First-principles data

monoclinic AgCuAs2O6 (C2/c) | r²SCAN | average atomic basin volume of silver from Bader analysis 18.1 Å³ | average atomic basin volume of copper from Bader analysis 14.5 Å³ | average atomic basin volume of arsenic from Bader analysis 8.5 Å³ | average atomic basin volume of oxygen from Bader analysis 14.9 Å³
Sc2InSn (P4/mmm) | r²SCAN | resistivity–mean free path product along the worst axis 18.1 ×10⁻¹⁶ Ω m²
cubic Y3Sb5O12 (I-43m) | r²SCAN | conduction-band effective mass 3.20 m_e
C5H3NOS (P21/c) | r2SCAN+rVV10 shifted to the HSE06 gap | refractive index nearly perpendicular to (100) at a wavelength of 589 nm 1.52 | refractive index at 9° from [001] at a wavelength of 589 nm 1.97 | b-axis refractive index at 589 nm 2.25